crystal, space group, system, method, result
tetragonal SrCr2C2, "I4/mmm, #139", -1% biaxial strain in the (001) plane, DFT-PBEsol, net magnetization 0.11 μB per atom
monoclinic Nb3W2Mo, "P2/m, #10", -, DFT-r2SCAN, a-axis length 2.798 Å; lattice parameter b 4.555 Å; lattice parameter c 7.893 Å; density 12.25 g/cc; mean nearest-neighbour (NN) spacing 2.721 Å; angle between the a and c axes of the conventional cell 90.19 deg
orthorhombic V4CN3, "Cmm2, #35", -, DFT-r2SCAN, electron-phonon resistivity at 300 K 30.8 μΩ cm
VRhGa, I4mm, -, MACE-MPA-0 (machine-learned potential), formation enthalpy -0.43 eV/atom